At the rev-vdW-DF2 level, the band of the bend of OH bonded to Si (mixed with the Si-O stretch of OH bonded to Si; motion of the slab's own bonds; the 3rd highest in wavenumber of 3 such; 2 modes per cell) at the reacting site before the step O-H* + SiMe3(NC4H8) → O-SiMe2(NC4H8)* + CH4 on amorphous SiO2 with 4.1 OH/nm² (cell area 1.5 nm²) (remark: not checked against measurements; one small patch, and a learned potential made the glass) shows an infrared band strength per cell for out-of-plane polarisation of 85 km/mol.